Calculated properties

Σ5 (110)/(7-10)[001] asymmetric tilt grain boundary in bcc Fe by r2SCAN meta-GGA (remark: r2SCAN probably overstates its magnetism) -> shortest Fe-Fe distance 2.39 Å